With r2SCAN+rVV10, we obtain for Na7Al2Sb5 (space group P21/m) an elastic constant (C11) of 48.7 GPa, an elastic constant (C12) of 17.1 GPa, an elastic constant (C13) of 21.2 GPa, an elastic constant (C22) of 60.9 GPa, an elastic constant (C23) of 11.6 GPa and an elastic constant (C33) of 58.8 GPa.
With r2SCAN, we obtain for Ba2In2Sn (space group C2/m) an elastic constant (C44) of 31.4 GPa, an elastic constant (C55) of 20.9 GPa, an elastic constant (C66) of 14.9 GPa, an elastic constant (C15) of -4.3 GPa, an elastic constant (C25) of 0.5 GPa and an elastic constant (C35) of -6.0 GPa.
Calculations on Ag2CuSnSe4 (space group I-4) with r2SCAN+rVV10 yield an elastic constant (C16) of -0.5 GPa.
With r2SCAN, we obtain for Sc2ReB6 (space group Pbam) an elastic constant (C11) of 550 GPa, an elastic constant (C12) of 90.9 GPa, an elastic constant (C13) of 101 GPa, an elastic constant (C22) of 526 GPa, an elastic constant (C23) of 107 GPa and an elastic constant (C33) of 437 GPa.
Calculations on Y3FeSi3 (space group C2/m) with r2SCAN yield an elastic constant (C46) of 3.9 GPa.
With r2SCAN, we obtain for beta-dipotassium carbonate (remark: elastically unstable) an elastic constant (C46) of -7.1 GPa.
Calculations on Ba(SCN)Cl (space group P21/m) with r2SCAN yield an elastic constant (C11) of 74.1 GPa, an elastic constant (C12) of 23.6 GPa, an elastic constant (C13) of 21.1 GPa, an elastic constant (C22) of 46.9 GPa, an elastic constant (C23) of 21.7 GPa and an elastic constant (C33) of 30.7 GPa.
With r2SCAN+rVV10, we obtain for C10H5F5Fe (space group P21/m) (remark: elastically unstable) an elastic constant (C11) of 33.2 GPa, an elastic constant (C12) of 8.0 GPa, an elastic constant (C13) of 3.8 GPa, an elastic constant (C22) of 16.7 GPa, an elastic constant (C23) of 11.0 GPa and an elastic constant (C33) of 21.8 GPa.
Calculations on LaMo2SbO9 (space group C2/c) with r2SCAN yield an elastic constant (C44) of 26.9 GPa, an elastic constant (C55) of 19.7 GPa, an elastic constant (C66) of 18.6 GPa, an elastic constant (C15) of -3.8 GPa, an elastic constant (C25) of 0.7 GPa and an elastic constant (C35) of -2.2 GPa.
Calculations on Sr2RhSi (space group R3m) with r2SCAN+rVV10 yield an elastic constant (C11) of 66.7 GPa, an elastic constant (C12) of 41.9 GPa, an elastic constant (C13) of 10.4 GPa, an elastic constant (C33) of 47.3 GPa, an elastic constant (C44) of 3.9 GPa and an elastic constant (C14) of 1.7 GPa.
With r2SCAN, we obtain for Ba2Pd3AgGe4 (space group P-4m2) an elastic constant (C11) of 127 GPa, an elastic constant (C12) of 45.3 GPa, an elastic constant (C13) of 64.9 GPa, an elastic constant (C33) of 100 GPa, an elastic constant (C44) of 40.2 GPa and an elastic constant (C66) of 17.2 GPa.
Calculations on YAgZn2 (space group Cmcm) with r2SCAN yield an elastic constant (C11) of 146 GPa, an elastic constant (C12) of 42.4 GPa, an elastic constant (C13) of 68.4 GPa, an elastic constant (C22) of 127 GPa, an elastic constant (C23) of 77.5 GPa and an elastic constant (C33) of 101 GPa.
With r2SCAN, we obtain for Ca3Fe2Cu2As4 (space group P2/c) an elastic constant (C11) of 110 GPa, an elastic constant (C12) of 34.5 GPa, an elastic constant (C13) of 36.2 GPa, an elastic constant (C22) of 148 GPa, an elastic constant (C23) of 51.1 GPa and an elastic constant (C33) of 146 GPa.
With r2SCAN+rVV10, we obtain for Cu2InAlTe4 (space group I-4) an elastic constant (C11) of 75.9 GPa, an elastic constant (C12) of 45.1 GPa, an elastic constant (C13) of 45.2 GPa, an elastic constant (C33) of 74.5 GPa, an elastic constant (C44) of 32.6 GPa and an elastic constant (C66) of 32.6 GPa.
With r2SCAN, we obtain for Hf3Pt12In (space group P4/mmm) an elastic constant (C11) of 336 GPa, an elastic constant (C12) of 194 GPa, an elastic constant (C13) of 191 GPa, an elastic constant (C33) of 330 GPa, an elastic constant (C44) of 120 GPa and an elastic constant (C66) of 128 GPa.
Calculations on Mn2Fe3W(PO4)6 (space group R3) with r2SCAN+U yield an elastic constant (C15) of -2.4 GPa.
Calculations on C5H11Cl2O3V (space group P-1) with r2SCAN+rVV10 yield an elastic constant (C45) of 1.7 GPa, an elastic constant (C46) of 1.3 GPa and an elastic constant (C56) of -1.0 GPa.
With r2SCAN+rVV10, we obtain for Au2InSbSe4 (space group P1) an elastic constant (C11) of 28.3 GPa, an elastic constant (C12) of 21.1 GPa, an elastic constant (C13) of 16.8 GPa, an elastic constant (C22) of 47.7 GPa, an elastic constant (C23) of 24.4 GPa and an elastic constant (C33) of 27.6 GPa.
With r2SCAN, we obtain for BaMgAgSn2 (space group I-4m2) an elastic constant (C11) of 83.5 GPa, an elastic constant (C12) of 23.4 GPa, an elastic constant (C13) of 31.0 GPa, an elastic constant (C33) of 82.3 GPa, an elastic constant (C44) of 31.5 GPa and an elastic constant (C66) of 23.4 GPa.
Calculations on Cu3Co3S8 (space group R-3m) with r2SCAN yield an elastic constant (C11) of 177 GPa, an elastic constant (C12) of 81.9 GPa, an elastic constant (C13) of 85.7 GPa, an elastic constant (C33) of 171 GPa, an elastic constant (C44) of 39.7 GPa and an elastic constant (C14) of -0.8 GPa.
Calculations on La2PtCuGe4 (space group Amm2) with r2SCAN yield an elastic constant (C11) of 149 GPa, an elastic constant (C12) of 59.9 GPa, an elastic constant (C13) of 78.7 GPa, an elastic constant (C22) of 140 GPa, an elastic constant (C23) of 69.8 GPa and an elastic constant (C33) of 170 GPa.
With r2SCAN+rVV10, we obtain for Y5SbSe4 (space group Immm) an elastic constant (C11) of 132 GPa, an elastic constant (C12) of 22.2 GPa, an elastic constant (C13) of 89.0 GPa, an elastic constant (C22) of 200 GPa, an elastic constant (C23) of 21.2 GPa and an elastic constant (C33) of 136 GPa.
With r2SCAN, we obtain for Hf3Fe2Cu (space group P4/mmm) an elastic constant (C11) of 231 GPa, an elastic constant (C12) of 83.5 GPa, an elastic constant (C13) of 97.4 GPa, an elastic constant (C33) of 227 GPa, an elastic constant (C44) of 55.4 GPa and an elastic constant (C66) of 56.4 GPa.
With r2SCAN, we obtain for TbSF (space group P4/nmm) an elastic constant (C11) of 197 GPa, an elastic constant (C12) of 78.6 GPa, an elastic constant (C13) of 81.3 GPa, an elastic constant (C33) of 180 GPa, an elastic constant (C44) of 62.1 GPa and an elastic constant (C66) of 82.3 GPa.
Calculations on Hf3NiGa2Al3 (space group P-62m) with r2SCAN yield an elastic constant (C11) of 224 GPa, an elastic constant (C12) of 82.7 GPa, an elastic constant (C13) of 97.1 GPa, an elastic constant (C33) of 229 GPa and an elastic constant (C44) of 120 GPa.
With r2SCAN, we obtain for ScZrGe2 (space group Amm2) an elastic constant (C11) of 209 GPa, an elastic constant (C12) of 95.9 GPa, an elastic constant (C13) of 29.8 GPa, an elastic constant (C22) of 195 GPa, an elastic constant (C23) of 52.1 GPa and an elastic constant (C33) of 260 GPa.
With r2SCAN, we obtain for CaPdAu (space group Imma) an elastic constant (C11) of 158 GPa, an elastic constant (C12) of 60.3 GPa, an elastic constant (C13) of 89.3 GPa, an elastic constant (C22) of 156 GPa, an elastic constant (C23) of 77.6 GPa and an elastic constant (C33) of 138 GPa.
Calculations on La3Co2In3 (space group C2/m) with r2SCAN yield an elastic constant (C46) of -3.0 GPa.
Calculations on lanthanum dititanate (space group C2/m) with r2SCAN yield an elastic constant (C44) of 35.3 GPa, an elastic constant (C55) of 46.0 GPa, an elastic constant (C66) of 29.2 GPa, an elastic constant (C15) of -4.0 GPa, an elastic constant (C25) of 32.5 GPa and an elastic constant (C35) of 9.7 GPa.
With r2SCAN, we obtain for MgFe2Al10 (space group Cmcm) an elastic constant (C44) of 68.5 GPa, an elastic constant (C55) of 51.5 GPa and an elastic constant (C66) of 60.4 GPa.
Calculations on Ag2MgZr2F14 (space group C2/m) with r2SCAN yield an elastic constant (C11) of 155 GPa, an elastic constant (C12) of 30.3 GPa, an elastic constant (C13) of 56.3 GPa, an elastic constant (C22) of 203 GPa, an elastic constant (C23) of 54.2 GPa and an elastic constant (C33) of 96.9 GPa.
Calculations on C14H4N2O8Pb2 (space group C2/c) with r2SCAN+rVV10 yield an elastic constant (C46) of 0.9 GPa.